Simulation summary

CuPt-type In0.5Ga0.5P, +0.5% uniaxial strain along [0001]; GGA-PBEsol; mean electron effective mass: 0.08 electron masses [observed: In0.5Ga0.5P (partially ordered, R3m): electron mass 0.08 m_e (film, from linear shift of interface free-electron to acceptor line in GaAs/In0.5Ga0.5P heterostructure, magneto-photoluminescence)]
Cd4Mg3ZnTe8 in #119, at 1.5 GPa; mBJ; mean electron effective mass: 0.19 electron masses
Mn3O4 in #43, -1.6% uniaxial strain along [001]; GGA-PBEsol; mean electron effective mass: 1.43 electron masses
SnGeSi4N8 in Pm, +0.8% biaxial strain in the (001) plane; GGA-PBE; mean electron effective mass: 0.40 electron masses
Na2H2SbCl in #6, at 4 GPa; GGA-PBE; mean electron effective mass: 0.13 electron masses
matlockite-type BaFI in #129, -0.75% uniaxial strain along [110]; r²SCAN; mean electron effective mass: 0.48 electron masses
Ba2SrSi6N2O12 in #143, at 6 GPa; r²SCAN; mean electron effective mass: 0.55 electron masses
PbGeO2 in Cm; rev-vdW-DF2 (remark: doubtful); mean electron effective mass: 0.54 electron masses
Sr2PbMnO6 in #164; GGA-PBEsol (remark: not the ground state); mean electron effective mass: 0.52 electron masses
pyrochlore Cd2Ta2O7; GGA-PBEsol; mean electron effective mass: 0.30 electron masses
ordered Hf0.75Ti0.25O2 in #38; GGA-PBE (remark: doubtful); mean electron effective mass: 1.51 electron masses
PbCdSe2 in P3m1; GGA-PBE (remark: doubtful); mean electron effective mass: 0.37 electron masses
ordered Mg0.5Zn0.5O in #160; GGA-PBE; mean electron effective mass: 0.25 electron masses
4H-SiC in #186; r²SCAN; mean electron effective mass: 0.35 electron masses [observed: electron mass 0.36 m_e (4H, conductivity)]
Li2P3 in #12; DFT-LDA; mean electron effective mass: 0.30 electron masses
Ga2AlP3 in #156; DFT-LDA; mean electron effective mass: 0.36 electron masses
brannerite-type ZnV2O6 in C2/m, -2.4% uniaxial strain along [010]; GGA-PBEsol (remark: doubtful: the cell isn't fully relaxed); mean electron effective mass: 1.51 electron masses
WMoS3Se in #156, -2% biaxial strain in the (0001) plane; PBE+D3(BJ) (remark: doubtful); mean electron effective mass: 0.48 electron masses
HfZrO4 in Pmmn, +4.5% shear strain between [100] and [001]; GGA-PBEsol (remark: doubtful: the differences between the cells may be largely numerical noise or rounding); mean electron effective mass: 0.90 electron masses
α-Zn3P2 in #137, +1.6% biaxial strain in the (001) plane, other dimensions held; GGA-PBE (remark: doubtful: the gap is so narrow that the bands may be inverted); mean electron effective mass: 0.15 electron masses
W2MoS4Se2 in #156, +2% uniaxial strain along [0001]; GFN1-xTB (tight binding); mean electron effective mass: 0.84 electron masses
1T-HfSe2 in #164, +1% biaxial strain in the (0001) plane, other dimensions held; vdW-DF2; mean electron effective mass: 0.62 electron masses
BN in #216, at 1.5 GPa; MS2; mean electron effective mass: 0.37 electron masses
Ag3ClBr2 in #164; GGA-PBE; mean electron effective mass: 0.21 electron masses